First-principles data

Calculations on gaseous ZnH(OEt)⁺ (doublet, cation of: ethoxohydridozinc) with ωB97X-D3(BJ) yield a Zn–H interatomic distance (central atom to ligand) of 1.502 Å, a Zn–O separation of 1.929 Å and a θ(H–Zn–O) of 179 degrees.

Calculations on gaseous ZnH(NEtMe)⁺ (doublet, cation of: (ethylmethylamido)hydridozinc) with ωB97X-D3(BJ) yield a Zn–H interatomic distance (central atom to ligand) of 1.508 Å, a Zn–N separation of 1.949 Å and a θ(H–Zn–N) of 178 degrees.

Calculations on gaseous ZnH(NiPr2) (name: (diisopropylamido)hydridozinc) with ωB97X-D3(BJ) yield a Zn–H interatomic distance (central atom to ligand) of 1.528 Å, a Zn–N separation of 1.826 Å and a θ(H–Zn–N) of 180 degrees.

With PBE0-D3(BJ), we obtain for gaseous [ZnH(OEt)]2 a r(Zn-H) between the central atom and the ligand of 1.517 Å, a r(Zn-O) between the central atom and the ligand of 1.936 Å, an IAO atomic charge at the Zn center of 1.25 e, a Bader charge of the central Zn atom of 1.01 e and a central atom–central atom distance of 2.953 Å.

Calculations on the transition state of the gas-phase ligand exchange MoH2Cp2 + Zn(C2H5)2 → MoH(C2H5)Cp2 + ZnH(C2H5) (singlet path) with ωB97X-D3(BJ) yield a forming Zn–H bond length of 1.91 Å and a Mayer bond index for the forming Zn-H bond of 0.24.